DFT results

Au_3 on clean Si(100)-p(2×2) with buckled dimers, minimum-energy configuration found, non-reacted with the surface
functional: rev-vdW-DF2
remark: the same calculation in r2SCAN+rVV10 missed its lab check; may include a change of the surface itself; rests on an intact structure that is metastable against reacting with the surface
cluster binding energy per atom vs. separated adatoms on the surface (positive = bound): -0.02 eV
ΔE for detaching one adatom to infinite separation on the surface: -0.17 eV
ΔE per atom relative to bulk metal: 0.06 eV
per-atom atomisation energy of the adsorbed cluster into gas-phase atoms, leaving the clean slab: 3.31 eV

supported Al_3 cluster on bare TiN(111), Ti-terminated, minimum-energy configuration found, non-reacted with the surface
functional: GGA-PBEsol
remark: the same calculation in r2SCAN+rVV10 missed its lab check; the slab's magnetism may be an artefact
cluster binding energy per atom vs. separated adatoms on the surface (positive = bound): 0.44 eV
ΔE per atom relative to bulk metal: -0.49 eV
per-atom atomisation energy of the adsorbed cluster into gas-phase atoms, leaving the clean slab: 4.30 eV